Computed values

Compound & Symmetry & Functional & Mean free path of electrons at 300 K in r2SCAN [nm] \\
\hline
AuTl2 & I4/mcm & phonons alone in r2SCAN, at 300 K & 4.1 \\